Simulation summary

At the DFT-r2SCAN level, tetragonal YPd4Ga8 (I4/mmm) shows an interband ε2 at 3 eV of 13 and an interband ε2 at 5 eV of 8.6.

According to DFT-r2SCAN, tetragonal ErV2Ga4 (I4/mmm) has an interband ε2 at 0.5 eV of 19, an interband ε2 at 0.75 eV of 31, an interband ε2 at 1 eV of 22, an interband ε2 at 1.25 eV of 20, an interband ε2 at 1.5 eV of 25 and an interband ε2 at 2 eV of 24.

At the DFT-r2SCAN level, monoclinic Sr2In3Ge (Cm) shows an interband ε2 at 0.5 eV of 32, an interband ε2 at 0.75 eV of 29, an interband ε2 at 1 eV of 24, an interband ε2 at 1.25 eV of 26, an interband ε2 at 1.5 eV of 27 and an interband ε2 at 2 eV of 26.

According to DFT-r2SCAN, orthorhombic YRh5P2 (Immm) has an interband ε2 at 3 eV of 15 and an interband ε2 at 5 eV of 7.6.